First-principles data

Within PET-OMat-S (machine-learned potential), TaRh (P4/nmm) is found to have a shear modulus (VRH average) of 57.13 GPa, an isotropic Young's modulus in the Voigt–Reuss–Hill (VRH) scheme of 156.9 GPa, a single-crystal elastic constant C11 of 256.3 GPa, a single-crystal elastic constant C12 of 226.1 GPa, a single-crystal elastic constant C13 of 164.8 GPa and a single-crystal elastic constant C33 of 244.6 GPa. tetragonal ordered Sr2Zn0.5Cd0.5 (P4/nmm, #129) was studied in PET-MAD-S 1.6 (machine-learned potential) (remark: without LO-TO splitting), where its ω_max(Γ) equals 112 cm⁻¹. Within WC, Ta4Mo3 (I4/mmm) is found to have a reflectivity at 589 nm of 56.32 %, a real refractive index (589 nm) of 3.523, an optical constant k at λ = 589 nm of 3.436, a real refractive index (193 nm) of 0.972 and an optical constant k at λ = 193 nm of 2.977. Within MACE-MPA-0 (machine-learned potential), rhombohedral CsRbSn2O3 (R-3m, #166) is found to have a heat of formation of -1.6 eV/atom.